crystal	system	functional	remark	ν̃_harm [1/cm]
α-cristobalite SiO2(101) with 4.9 single silanols per nm²	band of the bend of OH bonded to Ru and Si (one mode per cell) at the reacting site before the step O-Ru(C5H5)* + HCOOH → O-Ru(O2CH)* + CpH (earlier: RuCp2 binds at O-H and loses Cp as CpH), 1.6 nm² cell	rev-vdW-DF2	such values missed their lab check in r2SCAN+rVV10	956